HISS+SOC run on trigonal SnTaSSe3 (space group P3m1, no. 156) finished: density of states within about 0.2 eV of the Fermi level = 0.285 states/eV per atom
PBEsol run on orthorhombic Mo2TaN (space group Cmmm, no. 65) finished: density of states within about 0.2 eV of the Fermi level = 0.607 states/eV per atom, mean Fermi velocity = 4.235 10⁵ m/s
r2SCAN run on rhombohedral Ca3Ba2Ge (space group R-3m, no. 166) (remark: doubtful: the average over energy may be far from the value at the Fermi level itself, and can even change the other way) finished: density of states within about 0.2 eV of the Fermi level = 0.842 states/eV per atom
r2SCAN run on cubic PtAgSb (space group F-43m, no. 216), lattice parameters set to CuPtSb values finished: density of states within about 0.2 eV of the Fermi level = 0.393 states/eV per atom, mean Fermi velocity = 10.35 10⁵ m/s, Drude plasma energy (mean over directions) = 7.629 eV, resistivity times mean free path, ρλ (mean over directions) = 8.697 10⁻¹⁶ Ω m²
r2SCAN+D3(BJ)+SOC run on 1T-vanadium diselenide, under biaxial strain of -1.6% in the (0001) plane finished: density of states within about 0.2 eV of the Fermi level = 0.526 states/eV per atom, largest spin moment on one atom = 1.291 μB, largest orbital moment on one atom, in size = 0.026 μB
PBEsol run on Zr6Si2Al (space group P-62m) (remark: doubtful: the average over energy may be far from the value at the Fermi level itself, and can even change the other way) finished: density of states within about 0.2 eV of the Fermi level = 1.127 states/eV per atom
r2SCAN run on trigonal WVCN (space group P3m1, no. 156), +1.6% [11-20] uniaxial strain, lateral dimensions fixed finished: density of states within about 0.2 eV of the Fermi level = 0.188 states/eV per atom, mean Fermi velocity = 2.782 10⁵ m/s, energy relative to the unstrained cell = 5.003 meV/atom, uniaxial stress, positive in tension = 10.32 GPa
WC run on orthorhombic VTi3Zr2O2 (space group Imm2, no. 44), -1.2% strain applied along the [010] axis finished: density of states within about 0.2 eV of the Fermi level = 0.661 states/eV per atom
PBEsol run on hexagonal molybdenum phosphide, under biaxial strain of +3% in the (11-20) plane finished: density of states within about 0.2 eV of the Fermi level = 0.405 states/eV per atom, mean Fermi velocity = 6.079 10⁵ m/s, energy relative to the unstrained cell = 36.88 meV/atom, mean in-plane stress, positive in tension = 13.51 GPa
LDA run on trigonal AlIn2NSb2 (space group P3m1, no. 156) finished: density of states within about 0.2 eV of the Fermi level = 0.223 states/eV per atom
PBEsol run on Cu (space group Fm-3m) finished: density of states within about 0.2 eV of the Fermi level = 0.299 states/eV per atom, mean Fermi velocity = 10.85 10⁵ m/s, Drude plasma energy (mean over directions) = 9.082 eV, resistivity times mean free path, ρλ (mean over directions) = 6.507 10⁻¹⁶ Ω m²; vs measured: plasma energy = 9.3 eV (optical constants)
LDA run on Ga3AlN2P2 (space group P3m1), +0.75% uniaxial strain along [11-20] finished: density of states within about 0.2 eV of the Fermi level = 0.089 states/eV per atom